Simulation summary

BLYP predicts that a neutral lithium monovacancy (V_Li) (site 2 of 2) in Li2NbO6Ta (space group R3) (40-atom host supercell, chemical potentials taken from the elemental phases) (remark: doubtful: it includes the strain energy of another functional's geometry) has a formation energy of 5.23 eV.

DFT (r2SCAN) predicts that a neutral scandium-on-indium antisite defect (Sc_In) (site 1 of 2) in InN2Sc (space group P2/m) (24-atom host supercell, chemical potentials taken from the elemental phases) has a formation energy of -4.57 eV.

revPBE predicts that a neutral arsenic monovacancy (V_As) (site 2 of 2) in CoAs2 (cobalt diarsenide) (space group P-1) (supercell size: 36 atoms) (remark: doubtful: the moment doesn't fit the electron count, so bands are partly filled on this k-mesh) has a total magnetization of the cell of 0.625 μB and a largest atomic spin magnetic moment of 0.322 μB.

SevenNet-0+D3(BJ) (machine-learned potential) gives a neutral zirconium-on-germanium antisite defect (Zr_Ge) (site 2 of 2) in Ge2HfO8Zr (space group I-4) (24-atom host supercell, chemical potentials taken from the elemental phases) a formation energy of -4.11 eV.

DFT-PBEsol predicts that a neutral In vacancy in CuInSnO4 (space group Imma) (28-atom cell) has an average outward movement of the atoms coordinating the defect site of 0.125 Å and a greatest distance moved by any host atom of 0.252 Å.

vdW-DF2 predicts that CoCuGe2(100) (space group Pmn21) (3.5 Å slab) has a near-Fermi-level density of states (DOS, window half-width ≈ 0.2 eV) of 0.982 states/eV per atom.

DFT (r2SCAN) predicts that NbTiO4 (space group P4/mmm) has a net magnetic moment μ of 0.17 μB/atom.

DFT-PBE predicts that the (100) face of GeSe2 (germanium diselenide) (space group Fdd2) (9.8 Å slab) has an E_vac − E_VBM of 5.45 eV.

DFT-PBEsol gives CCrNTi(11-20) (space group R3m) (8.9 Å slab) (remark: not the ground state) a calculated band gap of 0.00 eV.

DFT-PBEsol predicts that CoGe2Pt3Si2 (space group Pm) has a near-Fermi-level density of states (DOS, window half-width ≈ 0.4 eV) of 0.279 states/eV per atom.

DFT-PBE gives a neutral tin-on-tellurium antisite defect (Sn_Te) (site 4 of 4) in CdSnTe2 (space group P2/m) (supercell size: 24 atoms) a near-Fermi-level density of states (DOS, window half-width ≈ 0.4 eV) of 0.308 states/eV per atom.

r2SCAN+rVV10 predicts that a two-dimensional crystal of HfPtS4 (space group P2/m) (3-layer stack) (remark: doubtful: the cells may differ in a second way, such as a distortion that only some of them made, so their differences needn't come from the stated change) has an E_vac − E_VBM of 6.30 eV.

DFT-PBEsol gives a neutral H interstitial in GeSiO4 (space group P-421m) (24-atom cell) a greatest distance moved by any host atom of 0.246 Å.

DFT-PBE predicts that zinc-blende gallium phosphide(110) (5.8 Å slab) (remark: doubtful: it includes the strain energy of another functional's geometry) has a surface energy of 0.79 J m⁻². In the lab, the (110) surface of GaP (F-43m) shows a surface energy of 1.9 J/m² (zinc-blende, (110) face).

PW91 predicts that an arsenic dopant on a silicon site (As_Si) in Cu2LaSi2 (space group I4/mmm) (substituted fraction x = 1/10) has a near-Fermi-level density of states (DOS, window half-width ≈ 0.4 eV) of 0.240 states/eV per atom.

DFT (r2SCAN) predicts that PdSeTe (space group P3m1) has a near-Fermi-level density of states (DOS, window half-width ≈ 0.4 eV) of 0.390 states/eV per atom.

DFT-PBEsol predicts that a zinc dopant on a gallium site (Zn_Ga) (site 2 of 4) in B2Ga4P5Sb (space group P3m1) (substituted fraction x = 1/16) has a near-Fermi-level density of states (DOS, window half-width ≈ 0.4 eV) of 0.079 states/eV per atom.

PET-MAD-S 1.6 (machine-learned potential) predicts that In4N3P (space group P-43m) has a G_Hill of 43.09 GPa, a Hill-averaged Young's modulus of 114.5 GPa, an energy relative to the composition-weighted average of InP and InN in their F-43m forms of 120.3 meV per atom, a Poisson's ratio (Voigt–Reuss–Hill average) of 0.329, a H_V (empirical estimate) of 6.507 GPa and an aggregate compressional wave velocity V_P of 5.217 km s⁻¹.

MACE-MPA-0 (machine-learned potential) gives Cu2SeSO8 (space group Amm2) a ΔH_f of -0.94 eV per atom.

DFT (LDA) gives a tantalum dopant on a niobium site (Ta_Nb) (next to 6 S) in NbSSe (space group P-6m2) (substituted fraction x = 1/8) (remark: doubtful) a near-Fermi-level density of states (DOS, window half-width ≈ 0.4 eV) of 0.674 states/eV per atom.

MACE-MPA-0 (machine-learned potential) predicts that the (100) surface of PdNiGe (space group P4/nmm) (7.3 Å film) has a surface energy of 1.36 J m⁻².

DFT-PBE gives a niobium dopant on a zirconium site (Nb_Zr) in tetragonal zirconia (substituted fraction x = 1/8) a total magnetization of the cell of 1 μB and a largest atomic spin magnetic moment of 0.442 μB.

DFT-PBE predicts that zinc-blende GeSn has a V/N of 30.0 Å³ per atom.

PBE+D3(BJ) predicts that AlGaN2(11-20) (space group R-3m) (8.8 Å slab) (remark: doubtful: it includes the strain energy of another functional's geometry) has a surface energy of 2.96 J m⁻².

r2SCAN+D4 gives Cd2S2SeZn(100) (space group I-4m2) (4.1 Å slab) an E_vac − E_VBM of 5.90 eV.

DFT-PBE gives a neutral carbon-on-silicon antisite defect (C_Si) (site 1 of 2) in CGe3Si2 (space group P3m1) (supercell size: 24 atoms) a near-Fermi-level density of states (DOS, window half-width ≈ 0.4 eV) of 0.126 states/eV per atom.

DFT (r2SCAN) predicts that a nickel dopant on a platinum site (Ni_Pt) in PtRh (space group R-3m) (6.25% Ni-doped) has a near-Fermi-level density of states (DOS, window half-width ≈ 0.4 eV) of 1.536 states/eV per atom.

DFT-PBE predicts that HfSe4Sn (space group I41/a) has a V/N of 25.3 Å³ per atom.

PET-OMAD-S (machine-learned potential) predicts that the (001) surface of HfNbN2 (space group Pmmn) (10.5 Å film) has a surface energy of 2.01 J m⁻².

DFT-PBEsol predicts that Ni3RuGeSi (space group Pmn21) has a ΔH_f of -0.45 eV per atom.

RPBE gives Al2B4N3P3 (space group C2) (remark: doubtful: it includes the strain energy of another functional's geometry) an energy relative to the composition-weighted average of AlB2N3 and AlB2P3 in their I-4m2 forms of 420.7 meV per atom.

DFT (r2SCAN) gives an indium dopant on a silicon site (In_Si) (next to 4 Ge) in CGe3Si4 (space group R3m) (25% In-doped) a near-Fermi-level density of states (DOS, window half-width ≈ 0.4 eV) of 0.155 states/eV per atom.